Calculated properties

compound	symmetry	case	method	result
Ta2Pt3Se8	Pbam	-	AMSET without the carriers' screening of phonons (r²SCAN's bands fitted to HSE06's, with spin-orbit coupling)	polar optical phonon (POP) fraction of intrinsic hole scattering at 300 K 91 %; AMSET peak σS² along the most favorable axis divided by σS² along the least favorable axis at equal p-type doping and 300 K 1.5; (S²σ)_max for hole doping along the highest-PF axis (AMSET, T = 300 K) 9.1 μW/(cm K²); hole conductivity σ_p from AMSET (10¹⁹ holes/cm³, 300 K) 31 S/cm; μ_p from AMSET at 300 K and 10¹⁹ holes/cm³ 19 cm²/(V s)
beta-gallium monoselenide	-	-	AMSET without the carriers' screening of phonons (r²SCAN's bands fitted to HSE06's, with spin-orbit coupling)	polar optical phonon (POP) fraction of intrinsic hole scattering at 300 K 87 %; AMSET peak σS² along the most favorable axis divided by σS² along the least favorable axis at equal p-type doping and 300 K 5.8; (S²σ)_max for hole doping along the highest-PF axis (AMSET, T = 300 K) 11.3 μW/(cm K²); hole conductivity σ_p from AMSET (10¹⁹ holes/cm³, 300 K) 99 S/cm; μ_p from AMSET at 300 K and 10¹⁹ holes/cm³ 62 cm²/(V s)
chalcopyrite copper gallium ditelluride	-	-	AMSET without the carriers' screening of phonons (r²SCAN's bands fitted to HSE06's, with spin-orbit coupling)	polar optical phonon (POP) fraction of intrinsic hole scattering at 300 K 91 %; AMSET peak σS² along the most favorable axis divided by σS² along the least favorable axis at equal p-type doping and 300 K 1.0; (S²σ)_max for hole doping along the highest-PF axis (AMSET, T = 300 K) 16.4 μW/(cm K²); hole conductivity σ_p from AMSET (10¹⁹ holes/cm³, 300 K) 229 S/cm; μ_p from AMSET at 300 K and 10¹⁹ holes/cm³ 143 cm²/(V s)
MgIn₂GeN₄	I-42m, #121	-	AMSET without the carriers' screening of phonons (r²SCAN's bands fitted to HSE06's, with spin-orbit coupling)	polar optical phonon (POP) fraction of intrinsic hole scattering at 300 K 69 %; AMSET peak σS² along the most favorable axis divided by σS² along the least favorable axis at equal p-type doping and 300 K 1.1; (S²σ)_max for hole doping along the highest-PF axis (AMSET, T = 300 K) 8.8 μW/(cm K²); hole conductivity σ_p from AMSET (10¹⁹ holes/cm³, 300 K) 42 S/cm; μ_p from AMSET at 300 K and 10¹⁹ holes/cm³ 26 cm²/(V s)
tetradymite-type Bi₂Te₂Se	-	temperature: 300, bands: hse06, carriers: holes, doping: 19	AMSET without the carriers' screening of phonons (r²SCAN's bands fitted to HSE06's, with spin-orbit coupling)	polar optical phonon (POP) fraction of intrinsic hole scattering at 300 K 87 %; polar optical phonon scattering rate of holes in the pure crystal at 300 K 66.8 per ps; hole conductivity σ_p from AMSET (10¹⁹ holes/cm³, 300 K) 100 S/cm; p-type Seebeck coefficient S (10¹⁹ cm⁻³, 300 K, AMSET) 310 μV/K
HfTeSe4	P2/m	-	AMSET without the carriers' screening of phonons (r²SCAN's bands fitted to HSE06's, with spin-orbit coupling)	polar optical phonon (POP) fraction of intrinsic hole scattering at 300 K 98 %; AMSET peak σS² along the most favorable axis divided by σS² along the least favorable axis at equal p-type doping and 300 K 7.5; (S²σ)_max for hole doping along the highest-PF axis (AMSET, T = 300 K) 16.9 μW/(cm K²); hole conductivity σ_p from AMSET (10¹⁹ holes/cm³, 300 K) 132 S/cm; μ_p from AMSET at 300 K and 10¹⁹ holes/cm³ 82 cm²/(V s)
ordered Mg₀.₅Cd₀.₅Se	P-4m2, #115	-	AMSET without the carriers' screening of phonons (r²SCAN's bands fitted to HSE06's, with spin-orbit coupling)	polar optical phonon (POP) fraction of intrinsic hole scattering at 300 K 92 %; AMSET peak σS² along the most favorable axis divided by σS² along the least favorable axis at equal p-type doping and 300 K 1.2; (S²σ)_max for hole doping along the highest-PF axis (AMSET, T = 300 K) 5.2 μW/(cm K²); hole conductivity σ_p from AMSET (10¹⁹ holes/cm³, 300 K) 18 S/cm; μ_p from AMSET at 300 K and 10¹⁹ holes/cm³ 11 cm²/(V s)
Cd₂Sn₂AsP₃	C2, #5	-	AMSET without the carriers' screening of phonons (r²SCAN's bands fitted to HSE06's, with spin-orbit coupling)	polar optical phonon (POP) fraction of intrinsic hole scattering at 300 K 95 %; AMSET peak σS² along the most favorable axis divided by σS² along the least favorable axis at equal p-type doping and 300 K 1.1; (S²σ)_max for hole doping along the highest-PF axis (AMSET, T = 300 K) 17.7 μW/(cm K²); hole conductivity σ_p from AMSET (10¹⁹ holes/cm³, 300 K) 168 S/cm; μ_p from AMSET at 300 K and 10¹⁹ holes/cm³ 105 cm²/(V s)